First-principles data

Q: What does TM give for the Y-Rh-Ag compound Y3Rh2Ag (No. 123)?
A: The density of states within about 0.2 eV of the Fermi level is 0.627 states/eV per atom.

Task: estimate the DFT-r2SCAN result for a (100) slab of hafnium nickel germanide (HfNiGe) (No. 62) (9.7 Å film).
Answer: mean distance to the nearest neighbour 2.461 Å, distance between the film's outermost nuclei 9.363 Å and shortest distance between two atoms 2.306 Å

Task: estimate the DFT (LDA) result for the (110) surface of Ca2YZn3 (P4/mmm) (7.6 Å film) (remark: doubtful: it includes the strain energy of another functional's geometry).
Answer: surface energy 1.0 J/m²

Task: estimate the DFT-r2SCAN result for the potassium iododichloride(11-20) surface (No. 194) (10.0 Å film).
Answer: calculated band gap 2.4 eV

Task: estimate the DFT-r2SCAN result for a neutral Al vacancy in Zr3Rh2AuAl3 (P-62m) (27-atom cell).
Answer: density of states within about 0.4 eV of the Fermi level 0.430 states/eV per atom

Task: estimate the DFT-PBEsol result for Zr8Pd5Pt3Sn2Ge2Si4 (Cm).
Answer: electron effective mass 0.71 electron masses

Q: What does DFT-r2SCAN give for a (010) slab of zirconium nickel germanide (Zr2NiGe2) (No. 12) (7.9 Å film)?
A: The surface energy is 2.2 J/m².

Task: estimate the r2SCAN+rVV10 result for a (100) slab of Pt-Ni compound PtNi3 (No. 139) (7.2 Å film) (remark: doubtful: it includes the strain energy of another functional's geometry).
Answer: surface energy 2.8 J/m²

Q: What does DFT-HSE06 give for Mn2CrCGe (No. 140)?
A: The calculated band gap is 0.0 eV.

Q: What does DFT-r2SCAN give for tantalum niobium molybdenum phosphide (TaNbMo4P6) (No. 187)?
A: The lattice constant a is 3.260 Å and the lattice constant c is 19.41 Å.

Q: What does DFT-PBEsol give for an In dopant on a Ge site (In_Ge) (next to 1 C) in SnGe4C (No. 8) (6.25% In)?
A: The density of states within about 0.4 eV of the Fermi level is 0.154 states/eV per atom.

Q: What does DFT-PBEsol give for a Rh dopant on a Ge site (Rh_Ge) in LiNbO3-type zinc metagermanate (25% Rh)?
A: The net spin moment of the cell is 1 μB and the largest spin moment on one atom is 0.469 μB.

Task: estimate the HSEsol result for a (001) slab of Ta-Nb-W-Mo compound Ta2NbW3Mo6 (No. 71) (20.1 Å film).
Answer: work function 4.7 eV

Q: What does r2SCAN+D3(BJ)-ATM+SOC give for a (11-20) slab of Ca-Hg compound CaHg2 (No. 191) (9.8 Å film)?
A: The work function is 3.9 eV.

Q: What does r2SCAN+SOC give for a (0001) slab of yttrium platinum phosphide (Y2Pt6P) (No. 166) (17.0 Å film)?
A: The work function is 4.8 eV.

Q: What does HISS+SOC give for a (010) slab of yttrium aluminum nitride (YAlN2) (No. 33) (10.5 Å film)?
A: The calculated band gap is 3.5 eV.

Task: estimate the BLYP result for a (100) slab of Ir-Co compound Ir2Co (No. 12) (18.6 Å film).
Answer: magnetic moment 0.6 μB per atom

Task: estimate the DFT-PBEsol result for the (010) surface of InBNP (Cm) (6.0 Å film).
Answer: calculated band gap 0.9 eV

Task: estimate the r2SCAN-L result for Sc substituting for Ti in Ti2NbSi2 (P4/mbm) (1 in 12).
Answer: density of states within about 0.4 eV of the Fermi level 0.560 states/eV per atom

Task: estimate the optB86b-vdW result for Lu substituting for Nb in InNbO4 (P2/c) (25% Lu).
Answer: net spin moment of the cell 2 μB and largest spin moment on one atom 0.453 μB

Task: estimate the DFT-r2SCAN result for Ni substituting for Pd in Sr2PdAuIn4 (Amm2) (1 in 4).
Answer: lattice constant a 7.856 Å, lattice constant b 4.540 Å, lattice constant c 11.28 Å, mean distance from the doped site to its 9 nearest neighbours 2.923 Å and change in volume per atom -0.434 %

Q: What does BEEF-vdW give for cadmium mercury telluride (Cd4HgTe5) (No. 119)?
A: The electron effective mass is 0.04 electron masses.

Q: What does r2SCAN+D3(BJ)-ATM give for a (001) slab of calcium copper oxide (CaCuO2) (No. 63) (5.7 Å film)?
A: The density of states within about 0.2 eV of the Fermi level is 0.827 states/eV per atom.

Q: What does PET-MAD-S 1.6 (machine-learned potential) give for KRbNaIrBr6 (No. 8)?
A: The energy of mixing from Rb2NaIrBr6 and K2NaIrBr6 in the P-3m1 structure is 0.086 meV/atom.